Calculations on the (10-10) surface of wurtzite MgO (space group P63mc) (11.4 Å film) with HSE06 hybrid DFT yield a VBM depth below vacuum of 6.54 eV. In the lab, MgO (Fm-3m) shows an ionisation energy of 9.1 eV (UPS). With DFT (PBEsol), we obtain for a sheet of HfSe2 a VBM depth below vacuum of 5.60 eV. Calculations on the (11-20) surface of CdZnS2 (space group P3m1) (7.9 Å film) with DFT (PBEsol) yield a VBM depth below vacuum of 6.15 eV. With revPBE+D3, we obtain for an ultrathin sheet of rhombohedral InSbSeTe2 (space group R3m, #160) (N = 2 layers) (remark: doubtful) a VBM depth below vacuum of 5.21 eV. Calculations on an ultrathin sheet of orthorhombic Hf2ZrTiN4Br4 (space group Fmm2, #42) (N = 2 layers) with HSEsol (remark: doubtful) yield a VBM depth below vacuum of 7.16 eV. With DFT-LDA, we obtain for a (110) film of InP (about 12 Å thick, with As for the outermost P) a VBM depth below vacuum of 5.12 eV. With BLYP, we obtain for the (110) surface of zinc-blende AlAs (space group F-43m) (6.1 Å film) a VBM depth below vacuum of 5.12 eV. When AlAs (F-43m) is measured, the ionisation energy is 6 eV. Calculations on an orthorhombic Na2MgCl4(100) slab (space group Pbam, #55) (t_film = 13.7 Å) with DFT (PBEsol) yield a VBM depth below vacuum of 6.74 eV. With revPBE, we obtain for an ultrathin sheet of InGa5Se3Te2S (remark: doubtful) a VBM depth below vacuum of 5.43 eV. With DFT-LDA, we obtain for the (100) surface of tetragonal ZrOS (space group P4/nmm) (9.0 Å film) a VBM depth below vacuum of 6.24 eV. With PBE+D3, we obtain for a sheet of 1T-SnSe2 (space group P-3m1) (5 layers) a VBM depth below vacuum of 5.95 eV. With DFT-LDA, we obtain for an ultrathin sheet of trigonal zirconium molybdate (space group P-3m1, #164) (1-layer slab) a VBM depth below vacuum of 9.10 eV. With PBE+D3(BJ), we obtain for an ultrathin sheet of monoclinic Bi2Sb2Se3Te3 (space group Pm, #6) (1-layer slab) (remark: doubtful) a VBM depth below vacuum of 5.62 eV. With vdW-DF-cx, we obtain for a sheet of Sn2AsBr (space group Pmn21) (2 layers) a VBM depth below vacuum of 5.20 eV. Calculations on the (001) surface of NbSeBr (space group F-43m) (10.3 Å film) with DFT (PBEsol) yield a VBM depth below vacuum of 4.61 eV. With DFT-LDA, we obtain for the (001) surface of α-cristobalite SiO2 (space group P41212) (8.9 Å film) a VBM depth below vacuum of 8.39 eV. Measurements on SiO2 (amorphous) find an ionisation energy of 9.4 eV. Calculations on a rhombohedral ordered AlP0.75As0.25(11-20) slab (space group R3m, #160) (t_film = 9.8 Å) with r2SCAN meta-GGA yield a VBM depth below vacuum of 5.85 eV. With r²SCAN+D3(BJ), we obtain for an ultrathin sheet of monoclinic SnGeSSe3 (space group Pm, #6) (1-layer slab) (remark: doubtful) a VBM depth below vacuum of 6.03 eV. Calculations on a sheet of H2FeO2 (space group P-3m1) (1 layer) with r²SCAN+rVV10 yield a VBM depth below vacuum of 1.32 eV. Calculations on a (110)-oriented film of lithium iodide (thickness of about 10 Å, with substitution of the outermost Li by Cu) with DFT (PBEsol) yield a VBM depth below vacuum of 5.73 eV. Calculations on a substitutional W impurity at the Mo site (next to 2 S, 1 Se and 3 Te) in a sheet of Mo4SeS3Te4 (sublattice concentration 1/16) with DFT-LDA (remark: doubtful) yield a VBM depth below vacuum of 5.93 eV. Calculations on a trigonal ordered Hg0.5Zn0.5Se(11-20) slab (space group P3m1, #156) (t_film = 4.1 Å) with DFT (PBEsol) yield a VBM depth below vacuum of 5.81 eV. With r2SCAN meta-GGA, we obtain for the (001) surface of YNbO4 (space group P2/c) (7.9 Å film) a VBM depth below vacuum of 7.49 eV. Calculations on a rhombohedral CdScInO4(11-20) slab (space group R3m, #160) (t_film = 5.2 Å) with r2SCAN meta-GGA yield a VBM depth below vacuum of 5.53 eV.